Within LAK with a full core hole on r2SCAN geometries, the O atom (of those within 4 Å) whose 1s level changes most at an O vacancy (charge +2) in am-InGaZnO$_{4}$ (remark: such values missed their lab check; a learned potential made the glass; some sites include a lasting rearrangement of the glass) is found to have a site-averaged O K-edge XANES centroid for O coordinated by 1 In + 1 Ga + 2 Zn (9 sites, range 528–548 eV, broadening 1 eV, aligned to the experimental ZnO peak) of 538.34 eV, a center of gravity of the O K-edge absorption between 528 and 548 eV, averaged over the 3 sites with 1 In and 2 Zn nearest neighbors (1 eV broadening, calibrated against the experimental ZnO peak) of 538.43 eV, an O K-edge XANES onset energy shift with respect to the same atom in the defect-free host, 64-site average of -0.07 eV, an O K-edge absorption onset shift relative to the same atom without the defect, minimum over 64 sites of -0.96 eV, an O K-edge XANES onset shift vs. the same atom without the defect (max of 64 sites) of 1.01 eV and a standard deviation (1σ) of the O K-edge absorption onset shift over 64 sites of 0.34 eV.